Compound	Space group	Case	Method	Remark	Ionization potential [eV]
monoclinic As2Cs2In2O (010) surface	C2/m	10.8 Å film	r2SCAN meta-GGA	-	3.9
Ca2Cu2PAs	P-6m2	(11-20) surface, 8.1 Å film	r2SCAN meta-GGA	-	3.8
SrSn5Te6	C2/m	(010) surface, 20.2 Å film	r2SCAN meta-GGA	-	4.8
Ca4GeS5	-	(100)-oriented film, about 9 Å thick (on the ordered crystal's own axes), with Cd for the outermost Ca	HSE06 hybrid DFT	-	5.5
tetragonal Br2ORb4 (100) surface	I4/mmm	8.1 Å film	HSE06 hybrid DFT	-	3.0
rhombohedral potassium nitride KN3 (11-20) surface	R-3m	8.3 Å film	SCAN+rVV10	-	5.1
hexagonal Ba-Cu-Bi compound BaCuBi (11-20) surface	P-6m2	9.3 Å film	HISS	-	3.5
monoclinic AsF6K (010) surface	C2/m	11.5 Å film	WC	-	9.5
monoclinic In6S3Se2Te	Cm	2D sheet, 1 layer	rev-vdW-DF2	doubtful	6.0
trigonal LaO6PbSb (11-20) surface	P312	8.2 Å film	WC	-	6.8
hexagonal GeNaSb (10-10) surface	P6_3mc	7.0 Å film	DFT (PBEsol)	-	3.8
Ga2BN2P	Imm2	(100) surface, 9.6 Å film	r2SCAN meta-GGA	-	5.5
tetragonal magnesium beryllium zinc oxide MgBeZn2O4 (100) surface	I-42m	8.8 Å film	r2SCAN meta-GGA	-	6.4
rhombohedral AlGa3P3Sb (11-20) surface	R3m	4.0 Å film	DFT (PBEsol)	-	5.5
thallium fluoride TlF	-	(010)-oriented film, about 9 Å thick, with In for the outermost Tl	HSEsol	-	5.9
orthorhombic scandium indium nitride ScIn2N3 (010) surface	Immm	7.0 Å film	HSEsol	-	4.6
monoclinic tin tantalum oxide SnTaO3 (100) surface	C2	7.7 Å film	r2SCAN meta-GGA	-	5.8
tetragonal potassium cadmium tin sulfide K2CdSnS4 (100) surface	I-42m	15.4 Å film	DFT-LDA	-	6.2
rhombohedral barium vanadium fluoride BaVF6 (11-20) surface	R-3	7.4 Å film	r2SCAN meta-GGA	-	6.5
LiBeAs	P63mc	(11-20) surface, 7.7 Å film	r²SCAN+D4	-	4.1
ZnPS3	P-1	sheet, 1 layer	r²SCAN+D3(BJ)	-	6.7
TiSi2C3	Imm2	(010) surface, 9.6 Å film	mTASK	-	5.5
gallium aluminum nitride GaAl2N3	-	(010)-oriented film, about 14 Å thick ({110} on the underlying cubic axes)	vdW-DF3-opt1	-	6.0
orthorhombic Cu2GeS2Te (100) surface	Imm2	7.8 Å film	DFT (PBEsol)	-	5.0